compound & symmetry & theory & volume [Å³/atom] \\
\hline
Mn$_3$Au$_3$O$_8$ & R32 & GGA-PBEsol & 12.3 \\